Computed values

With scalar-relativistic LDA, we obtain for an isolated system of one neutral manganese atom and one neutral krypton atom (b = 0 trajectory on the lowest electronic state found, as a function of relative translational energy) (remark: not checked against measurements) a distance of closest approach at 1 eV of 2.163 angstrom, a distance of closest approach at 3 eV of 1.888 angstrom, a distance of closest approach at 10 eV of 1.584 angstrom, a distance of closest approach at 30 eV of 1.314 angstrom, a distance of closest approach at 100 eV of 1.031 angstrom and a distance of closest approach at 300 eV of 0.801 angstrom.
With scalar-relativistic Hartree-Fock, we obtain for an isolated system of one neutral oxygen atom and one neutral tellurium atom (b = 0 trajectory on the lowest electronic state found, as a function of relative translational energy) (remark: not checked against measurements) a distance of closest approach at 1 eV of 1.537 angstrom, a distance of closest approach at 3 eV of 1.471 angstrom, a distance of closest approach at 10 eV of 1.333 angstrom, a distance of closest approach at 30 eV of 1.163 angstrom, a distance of closest approach at 100 eV of 0.934 angstrom and a distance of closest approach at 300 eV of 0.692 angstrom.